Simulation summary

formula; system; theory; remark; result
clean Ir(111); Cl atom (bonded to 3 Ir of the surface) of the adsorbed product of the step TaCl5 → TaCl4* + Cl*, surface concentration Γ = 0.98 nm⁻²; r2SCAN ΔSCF on r2SCAN+rVV10 geometries; "its lab check passed, but had no case like this; the product may have lower forms"; Cl 2p3/2 core-electron binding energy (CEBE) from E_F on a scale anchored to one measured line 198.72 eV
pristine α-Al₂O₃(0001); Cl atom (bonded to Hf) of intact adsorbed HfCl4, surface concentration Γ = 0.73 nm⁻²; PBEsol ΔSCF on r2SCAN+rVV10 geometries; "its lab check passed, but had no case like this; at best metastable, as a reacted form is lower"; chlorine 2p3/2 ionisation energy referred to the adsorbate-free surface's vacuum level after calibration against a single measured line 203.38 eV